First-principles data

We ran r2SCAN ΔSCF on r2SCAN+rVV10 geometries on a surface O atom (bonded to H and Zn, and to Ga of the adsorbate; 0.5 Å above the adsorbate-free surface's top heavy atom) beside the adsorbed product of the step O-GaEt2* + H2O → O-GaEt(OH)* + C2H6 (earlier: GaEt3 binds at O-H and loses Et as C2H6) on hydroxylated w-ZnO(0001) with a bridging OH coverage of 5.6 nm⁻² (adsorption density 0.92 nm⁻²) (remark: its lab check passed, but had no case like this; the slab has an unscreened polarization field; the product may have lower forms) and found that its final-state term of ΔEB(O 1s) relative to the substrate peak is 1.14 eV.